Simulation summary

AlH3I_ads → AlH2I_ads + H_ads on aluminum-terminated Al3Ta(110) by harmonic transition-state theory on rev-vdW-DF2 (remark: this method missed its lab check on barriers) -> log10 of the forward rate constant in s⁻¹ at 200 °C 11.0, log10 of the forward rate constant in s⁻¹ at 300 °C 11.4, log10 of the forward rate constant in s⁻¹ at 400 °C 11.7, 300 °C reverse rate constant per site at unit coverages, log10(k/s⁻¹) 12.7
bond scission of adsorbed WO2F that gives WO2* and F* on tungsten (110) by harmonic transition-state theory on rev-vdW-DF2 (remark: this method missed its lab check on barriers) -> log10 of the forward rate constant in s⁻¹ at 200 °C -0.7, log10 of the forward rate constant in s⁻¹ at 300 °C 1.6, log10 of the forward rate constant in s⁻¹ at 400 °C 3.2, 300 °C reverse rate constant per site at unit coverages, log10(k/s⁻¹) 3.0
the reaction CCH2CHCCCH2CHC* → CCHCH2CCCHCHC* + H* on Ir(111) by harmonic transition-state theory on r2SCAN+rVV10//rev-vdW-DF2 (remark: the same calculation in rev-vdW-DF2 missed its lab check on barriers) -> log10 of the forward rate constant in s⁻¹ at 200 °C 4.1, log10 of the forward rate constant in s⁻¹ at 300 °C 5.8, log10 of the forward rate constant in s⁻¹ at 400 °C 6.9, 300 °C reverse rate constant per site at unit coverages, log10(k/s⁻¹) 2.5
dissociation of adsorbed Ta(CH3O)3N into adsorbed Ta(CH3O)3 and adsorbed N on the N-terminated (10-11) surface of ε-TaN by harmonic transition-state theory on r2SCAN+rVV10//rev-vdW-DF2 (remark: the same calculation in rev-vdW-DF2 missed its lab check on barriers; the saddle is mainly another motion than the bond's breaking) -> log10 of the forward rate constant in s⁻¹ at 200 °C -9.0, log10 of the forward rate constant in s⁻¹ at 300 °C -5.2, log10 of the forward rate constant in s⁻¹ at 400 °C -2.6, 300 °C reverse rate constant per site at unit coverages, log10(k/s⁻¹) 2.7
the reaction COOH* → CO2* + H* on Si-terminated IrSi(011) (axes b < a < c) by harmonic transition-state theory on RPBE//rev-vdW-DF2 -> log10 of the forward rate constant in s⁻¹ at 200 °C 6.3, log10 of the forward rate constant in s⁻¹ at 300 °C 7.5, log10 of the forward rate constant in s⁻¹ at 400 °C 8.3, 300 °C reverse rate constant per site at unit coverages, log10(k/s⁻¹) 5.0
reaction Ti(N(CH3)2)2(NH)* → Ti(HN(CH3)2)(N(CH3)2)N* on N/Ti-terminated TiN(100) by harmonic transition-state theory on optB88-vdW//rev-vdW-DF2 (remark: the same calculation in rev-vdW-DF2 missed its lab check on barriers) -> log10 of the forward rate constant in s⁻¹ at 200 °C -5.9, log10 of the forward rate constant in s⁻¹ at 300 °C -2.6, log10 of the forward rate constant in s⁻¹ at 400 °C -0.2, log10(k_rev/s⁻¹) at 300 °C 6.7
the reaction CH3NH* → CH3* + NH* on Al/Ir-terminated IrAl(110) by harmonic transition-state theory on RPBE//rev-vdW-DF2 (remark: a lower path, on which other bonds change too, may exist) -> log10 of the forward rate constant in s⁻¹ at 200 °C -7.6, log10 of the forward rate constant in s⁻¹ at 300 °C -3.8, log10 of the forward rate constant in s⁻¹ at 400 °C -1.1, 300 °C reverse rate constant per site at unit coverages, log10(k/s⁻¹) -5.7
decomposition of surface-bound NH3 to surface-bound NH2 and H on Mo(110) with 2.7 coadsorbed CH2CHCH2 per nm², 1.12 nm² cell by harmonic transition-state theory on RPBE//rev-vdW-DF2 (remark: the barrier may be too high, as the path starts above the reactants' lowest state) -> log10 of the forward rate constant in s⁻¹ at 200 °C 3.8, log10 of the forward rate constant in s⁻¹ at 300 °C 5.3, log10 of the forward rate constant in s⁻¹ at 400 °C 6.3, 300 °C reverse rate constant per site at unit coverages, log10(k/s⁻¹) -2.2
the reaction Ru(acac)3* + H* → Ru(acac)2* + Hacac* on Ru/Si-terminated CsCl-type RuSi(110), Hacac: acetylacetone (enol), acac: acetylacetonate by harmonic transition-state theory on optB88-vdW//rev-vdW-DF2 (remark: the same calculation in rev-vdW-DF2 missed its lab check on barriers; the path may rise further; only an estimate, as no saddle converged) -> log10 of the forward rate constant in site⁻¹ s⁻¹ at 200 °C and unit coverages 0.3, log10 of the forward rate constant in site⁻¹ s⁻¹ at 300 °C and unit coverages 2.6, log10 of the forward rate constant in site⁻¹ s⁻¹ at 400 °C and unit coverages 4.3, 300 °C reverse rate constant per site at unit coverages, log10(k/s⁻¹) -7.7
the reaction cyclo[CH(CH2CH3)CH2CH2CH2CH2]* → cyclo[C(CH2CH3)CH2CH2CH2CH2]* + H* on Rh(111) by harmonic transition-state theory on rev-vdW-DF2 (remark: this method missed its lab check on barriers) -> log10 of the forward rate constant in s⁻¹ at 200 °C 4.7, log10 of the forward rate constant in s⁻¹ at 300 °C 6.1, log10 of the forward rate constant in s⁻¹ at 400 °C 7.0, 300 °C reverse rate constant per site at unit coverages, log10(k/s⁻¹) 7.0, log10 of the reactive sticking probability at 300 °C -3.0
the reaction CH3CCH3* → CH3CCH2* + H* on Ni/Si-terminated NiSi(111) by harmonic transition-state theory on optB88-vdW//rev-vdW-DF2 (remark: the same calculation in rev-vdW-DF2 missed its lab check on barriers) -> log10 of the forward rate constant in s⁻¹ at 200 °C 5.4, log10 of the forward rate constant in s⁻¹ at 300 °C 6.8, log10 of the forward rate constant in s⁻¹ at 400 °C 7.9, 300 °C reverse rate constant per site at unit coverages, log10(k/s⁻¹) -2.0
reaction Mo((CH3)3CN)2* → Mo((CH3)3CN)* + (CH3)3CN* on Si-terminated tetragonal MoSi2(112) by harmonic transition-state theory on optB88-vdW//rev-vdW-DF2 (remark: the same calculation in rev-vdW-DF2 missed its lab check on barriers; the saddle has no imaginary mode on a rigid slab; a much lower path may exist) -> log10 of the forward rate constant in s⁻¹ at 200 °C -0.7, log10 of the forward rate constant in s⁻¹ at 300 °C 1.5, log10 of the forward rate constant in s⁻¹ at 400 °C 3.1, 300 °C reverse rate constant per site at unit coverages, log10(k/s⁻¹) -0.1
dissociation of adsorbed TiCl2 into adsorbed TiCl and adsorbed Cl on the Si-terminated (021) surface of C49-TiSi2 (indexed with a < c < b) by harmonic transition-state theory on rev-vdW-DF2 (remark: this method missed its lab check on barriers) -> log10 of the forward rate constant in s⁻¹ at 200 °C 9.6, log10 of the forward rate constant in s⁻¹ at 300 °C 10.2, log10 of the forward rate constant in s⁻¹ at 400 °C 10.5, 300 °C reverse rate constant per site at unit coverages, log10(k/s⁻¹) 7.5
breakdown of CH3CO already adsorbed on ruthenium (10-11) into CH3* and CO* by harmonic transition-state theory on optB88-vdW//rev-vdW-DF2 (remark: the same calculation in rev-vdW-DF2 missed its lab check on barriers) -> log10 of the forward rate constant in s⁻¹ at 200 °C 2.4, log10 of the forward rate constant in s⁻¹ at 300 °C 4.3, log10 of the forward rate constant in s⁻¹ at 400 °C 5.7, 300 °C reverse rate constant per site at unit coverages, log10(k/s⁻¹) -1.1
the reaction Hf(N(CH3)2)2* → Hf(N(CH3)2)* + N(CH3)2* on Si-terminated HfSi(210) (axes b < c < a) by harmonic transition-state theory on r2SCAN+rVV10//rev-vdW-DF2 (remark: the same calculation in rev-vdW-DF2 missed its lab check on barriers; the saddle has no imaginary mode on a rigid slab) -> log10 of the forward rate constant in s⁻¹ at 200 °C -4.9, log10 of the forward rate constant in s⁻¹ at 300 °C -1.7, log10 of the forward rate constant in s⁻¹ at 400 °C 0.5, 300 °C reverse rate constant per site at unit coverages, log10(k/s⁻¹) 8.5
the reaction CN* → C* + N* on Al/Ni-terminated NiAl(110) precovered with 10.7 O per nm², 0.94 nm² cell by harmonic transition-state theory on rev-vdW-DF2 (remark: this method missed its lab check on clean surfaces' barriers; the surface itself rearranges) -> log10 of the forward rate constant in s⁻¹ at 200 °C -8.6, log10 of the forward rate constant in s⁻¹ at 300 °C -4.9, log10 of the forward rate constant in s⁻¹ at 400 °C -2.3, 300 °C reverse rate constant per site at unit coverages, log10(k/s⁻¹) -4.5